Calculated properties

| Formula | System | Functional | Remark | IAO partial charge on Si in the ground state [e] |
|---|---|---|---|---|
| m-phase HfO2(001) on an amorphous SiO2 layer | Si atom (bonded to 3 O at 1.68 to 1.71 Å and 1 Hf at 2.86 Å; 1.3 Å from the defect's centre; 0.6 Å into the amorphous SiO2 from the interface) at an O vacancy (charge -1; spin moment 1 μB; 0.6 Å into the amorphous SiO2 from the interface) in a stack | HSE06 hybrid DFT | one small model of the interface | 0.97 |